First-principles data

[mTASK] cubic GaLiC in F-43m, #216: hole mass (harmonic mean over directions) = 0.253 m_e
[DFT (PBEsol)] Cd4Zn3S6Se in R3m: hole mass (harmonic mean over directions) = 0.393 m_e, shear modulus (Hill average) = 21.77 GPa, Young's modulus (Hill average) = 58.71 GPa, elastic constant C11 = 95.63 GPa, elastic constant C12 = 46.36 GPa
[DFT (PBEsol)] tetragonal Ag2KPTe4 in I-42m, #121: hole mass (harmonic mean over directions) = 0.549 m_e
[DFT (PBEsol)] CsTlSnF6 in P312 (remark: doubtful): hole mass (harmonic mean over directions) = 5.098 m_e